At the HSE06 on r²SCAN+rVV10 geometries level, a perovskite (BaZrO3)_8 cell with Y occupying 1 and Ta occupying 1 of the Zr positions (lowest-energy configuration found, relaxed to zero stress, space group P4/m) (remark: not checked against measurements) shows a computed bandgap energy of 4.41 eV.
At the r2SCAN level, H interstitial near the interface between HfO2 and Ga-terminated GaAs(001) (0.1 Å into the amorphous HfO2 from interface 2, the lower cation-terminated (001) face of GaAs against HfO2, bonded to 1 O at charge +1, bonded to 1 Ga + 1 Hf at charge -1) (remark: one site in one model; one charge is only metastable; the H stays a proton, with its electrons on the stack's own atoms; the same calculation in HSE06 missed its lab check) shows an ε(+1/0) − E_VBM, GaAs of 1.20 eV.
At the r2SCAN level, an In atom (bonded to 6 O at 2.11 to 2.37 Å) in amorphous In-Ga-Zn-O (In:Ga:Zn = 3:2:1) (defect-free, melt-quenched sample 6) (remark: such values missed their lab check, which had only other elements; a learned potential made the glass) shows a C_Q (e²qQ/h) of ¹¹⁵In of 199 MHz and an EFG tensor asymmetry of 0.20.
At the HISS level, an As DB (AsGaIn back-bonded) near Al2O3/In0.5Ga0.5As(001) with As termination (1.4 Å into the In0.5Ga0.5As from interface 2, the lower As-terminated (001) face of In0.5Ga0.5As against Al2O3, total charge 0, reaction: among the atoms of As-Cl + H2O, a step that breaks As-Cl, Al-O, Al-O and O-H and forms As-O, O-H, O-Al, Al-Cl and Al-O) (remark: one path at one site in one model; an end point may not be fully relaxed; the path dips below its start; not checked against measurements) shows an energy difference between final and initial states, E_f − Ei of 1.37 eV.
According to r²SCAN on r²SCAN+rVV10 geometries, the adsorbed product of the step NH3 → NH2* + H* (NH3 dissociates at a bond to H) on clean α-Al2O3(0001) surface (θ = 0.73 nm⁻²) (remark: the product may have lower forms) has a ΔE_vac (adsorbate-covered minus adsorbate-free surface) of 0.16 eV.
According to r²SCAN+rVV10, a rearranged form of hydroxylated tetragonal SrTiO3(001), SrO-ended, with OH that bridge two Sr and lattice OH, after adsorbing 6.6 HCl per nm² (1.21 nm² cell) (remark: a rebuilt layer, which a real surface needn't reach; from a provisional projection) has a mean ICOHP of the intact back bonds to Sr, Ti before the modification (surface O bonded to 1 H of the added atoms) of -3.05 eV and a mean ICOHP of the intact back bonds to Sr, Ti after the modification (surface O bonded to 1 H of the added atoms) of -1.92 eV.
At the HSE06 on r²SCAN geometries level, interstitial Pd at the 30° Shockley partial in Si in Fd-3m (Burgers vector 1/6⟨112⟩, line along ⟨110⟩, glide plane (111), core structure: glide set, with its core atoms paired along the line, one defect per 15.4 Å of line) (remark: the same calculation in r2SCAN missed its lab check) shows a dislocation binding energy for a Fermi level 0.16 eV above the valence band maximum, positive if attractive of 0.76 eV and a dislocation binding energy for a Fermi level 1.11 eV above the valence band maximum, positive if attractive of 0.76 eV.
At the r²SCAN on HSE06 geometries level, the Zn_{Ga}–Cl_{O} complex in β-gallium(III) oxide in C2/m, No. 12 (charge +1, spin 1/2, on the Ga site with 4 O at a mean 1.84 Å and the O site with 3 Ga at a mean 1.91 Å, about C1 symmetry, nucleus: Ga with 4 O at 1.82 to 1.90 Å, 1.9 Å from the atom with the most spin) (remark: the isotropic part lacks core polarization; in a test radical the isotropic part was over 25% off the all-electron value) shows a Fermi contact term for ⁶⁹Ga of -58.6 MHz and a dipolar hyperfine coupling T(⁶⁹Ga) (A∥ = A_iso + 2T) of -1.10 MHz.
At the r²SCAN molecular dynamics level, one impact of a neutral 5 eV O atom on NH2- and NH-containing a-Si3N4 in a rearranged atomic configuration (target at 0 K, bombarded at normal incidence, line of incidence 1.12 Å from N (4.2 Å below the surface) and 0.41 Å from Si (5.2 Å below), depth zero at the highest host atom, negative on the vacuum side) (remark: one trajectory, not a mean; a learned potential made the glass) shows a projectile dNN (t = 48.8 fs) of 1.78 Å, a projectile dNN (t = 56.3 fs) of 1.32 Å, a projectile dNN (t = 63.2 fs) of 1.40 Å, a projectile dNN (t = 67.4 fs) of 1.51 Å, a projectile dNN (t = 121.4 fs) of 1.79 Å and a projectile dNN (t = 193.4 fs) of 1.48 Å.
At the RPBE on r²SCAN geometries level, Y_{Al} in cubic Al1 Mo3 in Pm-3n, No. 223 (remark: not checked against measurements) shows a defect formation energy of dissolved Y, chemical potentials fixed by bulk Y and bulk Al of 3.67 eV.
At the PBEsol ΔSCF on r²SCAN+rVV10 geometries level, a Cl atom (bonded to Si, and to Zr of the surface; one of 2 alike) of intact adsorbed SiCl4 on bare (-111) surface of monoclinic ZrO2 (θ = 0.75 nm⁻²) (remark: its lab check passed, but had no case like this; at best metastable, as a reacted form is lower) shows a Cl 2p3/2 core ionization energy (relative to the vacuum level of the surface with no adsorbate, calibrated using one experimental peak) of 204.27 eV.
At the HSE06 level, Fe_{Si} in orthorhombic silicon carbodiimide nitride (Si2CN4) in Aea2, No. 41 (remark: a charge may not be stable; this method missed its lab check) shows a q_max (stable charge states) of 1 e.